| crystal | space group | system | method | remark | result |
|---|---|---|---|---|---|
| In4Ga2Se5S | P3m1 | uniaxial strain ε = -1.2% along [1-100] | B3PW91 | - | calculated energy gap 1.64 eV |
| IrPtNi2Al4 | R-3m | - | RPA@r2SCAN | - | ΔHf -0.79 eV/atom |
| Ba2SrCaP2O | Immm | - | MS-PBEl | - | volume 27.8 Å³/atom |
| NbMnIn | P63/mmc | - | LDA | - | compression modulus 155 GPa |
| TiW2MoCo8 | P3m1 | - | v2-sregTM | - | DOS near EF (about ±0.4 eV) 1.396 states/eV per atom; spin polarisation in the vicinity of the Fermi level -18.13 %; largest on-site spin moment 1.466 μB |
| Sc2O3 | Pbcn | - | r2SCAN | - | CBM effective mass 1.41 m₀ |
| Ti3MoRu3Co | P4mm | under biaxial strain of +2% in the (100) plane | HSE06 | - | total magnetic moment per atom 0.31 μB/atom |
| RbPrSe2 | R-3m | P = 2 GPa | PBEsol | - | (V − V0)/V0 -4.767 % |
| Mo4GaPbC2 | P-6m2 | - | PET-MAD-S 1.6 (machine-learned potential) | - | ΔHf 0.02 eV/atom |
| LaCrO3 | R-3c | under biaxial strain of -3% in the (10-10) plane | PBEsol | - | total magnetic moment per atom 0.00 μB/atom |
| Sc3Ag3VTe8 | R-3m | - | PBEsol+SOC | - | DOS near EF (about ±0.4 eV) 0.409 states/eV per atom; largest on-site spin moment 1.756 μB; magnitude of the largest atomic orbital magnetic moment 0.037 μB |
| Sr3Sc2ZrO9 | P-3m1 | - | vdW-DF-cx | - | DOS near EF (about ±0.4 eV) 0.726 states/eV per atom |
| LaPo | Fm-3m | - | HSE06 | doubtful: it includes the strain energy of another functional's geometry | ΔHf -1.48 eV/atom |
| Mo4Co2CuNi | Pmm2 | - | HSE06 | - | DOS near EF (about ±0.4 eV) 0.571 states/eV per atom |
| CaPS3 | R-3 | +4.5% uniaxial strain along [1-100], other dimensions held | r2SCAN+D3(BJ) | - | strain-induced change in total energy 10.10 meV/atom; σ (uniaxial, tension positive) 3.065 GPa |
| Ag2BiGaSe4 | P1 | P1 configuration | MS-PBEl | doubtful: it includes the strain energy of another functional's geometry | relative energy E_rel (reference: C2/m ordering) -1.455 meV/atom |
| FeV2InN | P4/mmm | - | AM05 | - | DOS near EF (about ±0.2 eV) 0.918 states/eV per atom; spin polarisation in the vicinity of the Fermi level -23.26 %; largest on-site spin moment 1.771 μB |
| CrPtF6 | P-1 | AFM, alternating (100) planes | PBEsol | doubtful | total magnetic moment per atom 0.12 μB/atom |
| MgAgAlSe3 | Cc | - | r2SCAN | - | volume 25.1 Å³/atom |
| ScSiIO6 | P312 | - | MS-B86bl | - | volume 10.9 Å³/atom |
| Sr2AlNbO6 | Fm-3m | under biaxial strain of +1.5% in the (001) plane | LMBJ | doubtful | CBM effective mass 1.28 m₀ |
| Cs2LiVI6 | P-3m1 | +3% uniaxial strain along [0001], other dimensions held | MS0 | - | DOS near EF (about ±0.2 eV) 0.515 states/eV per atom; spin polarisation in the vicinity of the Fermi level 99.97 %; largest on-site spin moment 2.025 μB |
| Ga2Al4N3As3 | Cm | -2% uniaxial strain along [010] | mBEEF | - | DOS near EF (about ±0.4 eV) 0.073 states/eV per atom |
| MnFe4Al3 | P4/mmm | uniaxial strain ε = -1% along [001] | PET-OMat-S (machine-learned potential) | - | strain-induced change in total energy 0.600 meV/atom; σ (uniaxial, tension positive) -1.611 GPa |